First-principles data

* orthorhombic HfBi2S5 in Cmcm, orthorhombic: r²SCAN+rVV10 hole effective mass along [100] 0.37 m0, hole effective mass along c 0.69 m0, hole eff. mass (b direction) 3.7 m0
* tetragonal FeLi6N4 in P4_2/nmc, tetragonal: r²SCAN V/N 9 A^3/atom
* orthorhombic AlAg14Mg in Amm2, orthorhombic: r²SCAN Ag 4d PDOS per atom integrated over occupied states 9.9, centroid of the occupied Ag 4d PDOS (EF = 0) -4.91 eV, Al 3p PDOS per atom integrated over occupied states 2.9, centroid of the occupied Al 3p PDOS (EF = 0) -3.25 eV
* triclinic Cu3Na5HAs4O16 in P-1, triclinic: r²SCAN+U V/N 12 A^3/atom
* orthorhombic CoS2 (cobalt disulfide) in Pnma, orthorhombic: r²SCAN with spin–orbit coupling valence-band spin-splitting energy 0.00 meV, coefficient α of the SOC-induced valence-band spin splitting 0.00 eV Å, CB spin splitting 0.00 meV, conduction-band spin-splitting coefficient α 0.00 eV Å
* monoclinic TaSe2 (tantalum diselenide) in C2/m, monoclinic: r²SCAN+rVV10 Ta 5d projected DOS at the Fermi level (states/eV per Ta atom) 0.83, Se 4p projected DOS at the Fermi level (states/eV per Se atom) 0.17
* hexagonal InTe (indium monotelluride) in P-6m2, hexagonal: r²SCAN+rVV10 tellurium 5p band centre (filled states only, valence band top at zero) -2.80 eV
* trigonal Cu2YLaGeSi in P3m1, trigonal: r²SCAN enthalpy of formation -0.7 eV atom⁻¹
* tetragonal FeSc2GeC in P4/mmm, tetragonal: r²SCAN imaginary dielectric function ε2 (interband only) at 3 eV 15, imaginary dielectric function ε2 (interband only) at 5 eV 8.2
* tetragonal Zn2NiTi3 in P4/mmm, tetragonal: r²SCAN minimum titanium–nickel bond distance d_min 2.60 Å, minimum titanium–zinc bond distance d_min 2.72 Å
* Ca4Cu3Si in Pmm2: r²SCAN principal EFG component Vzz at the Si site 2.88 ×10²¹ V/m², asymmetry parameter of the electric field gradient at Si 0.04
* monoclinic Ga2InCa8 in C2/m, monoclinic: r²SCAN electronic DOS at the Fermi energy 0.27 per eV per atom
* rhombohedral Al2NiZr in R-3m, rhombohedral: r²SCAN mean Bader effective charge QB of Zr 1.27 e, mean Bader effective charge QB of Ni -2.47 e, mean Bader effective charge QB of Al 0.60 e
* monoclinic ReFeF6 in C2/m, monoclinic: r²SCAN+U principal EFG component Vzz at the Fe site 21.2 ×10²¹ V/m², asymmetry parameter of the electric field gradient at Fe 0.08, principal EFG component Vzz at the Re site -1.95 ×10²¹ V/m², asymmetry parameter of the electric field gradient at Re 0.60, modulus of the rhenium nuclear quadrupole coupling e²Qq/h 91.6 MHz, highest Re NQR frequency 25.9 MHz
* monoclinic PbMgAt4 in C2/m, monoclinic: r²SCAN+rVV10 mh* (13° from c) 0.42 m0, effective hole mass along a direction tilted 13° from the normal to the b–c plane 1.2 m0, hole eff. mass (b direction) 1.2 m0
* orthorhombic MgCuCs2Cl5 in Cmc2_1, orthorhombic: r²SCAN+rVV10 V/N 29 A^3/atom